First-principles data

MgMnPt6 (space group P4/mmm, #123)
functional: r²SCAN
field gradient Vzz (Mg): 0.03 ×10²¹ V/m²
field gradient Vzz (Mn): -0.41 ×10²¹ V/m²
field gradient's asymmetry (Mn): 0.00
quadrupole coupling size (Mn): 3.23 MHz
highest NQR line (Mn): 0.970 MHz

Ba2Au5Ga4 (space group Fmmm, #69)
functional: r²SCAN
field gradient Vzz (Ba): 8.01 ×10²¹ V/m²
field gradient's asymmetry (Ba): 0.88
quadrupole coupling size (Ba): 45.7 MHz
highest NQR line (Ba): 25.7 MHz
field gradient Vzz (Ga): -4.70 ×10²¹ V/m²
field gradient's asymmetry (Ga): 0.86

Fe2TiO5 (ferric titanate) (space group Cmc21, #36)
functional: r2SCAN+U
field gradient Vzz (Ti): 2.35 ×10²¹ V/m²
field gradient's asymmetry (Ti): 0.10
quadrupole coupling size (Ti): 14.0 MHz
highest NQR line (Ti): 3.00 MHz

BiTaO4 (bismuth tantalate) (space group C2/c, #15)
functional: r²SCAN
field gradient Vzz (Bi): 28.4 ×10²¹ V/m²
field gradient's asymmetry (Bi): 0.09
quadrupole coupling size (Bi): 290 MHz
highest NQR line (Bi): 48.3 MHz
field gradient Vzz (Ta): 17.0 ×10²¹ V/m²
field gradient's asymmetry (Ta): 0.10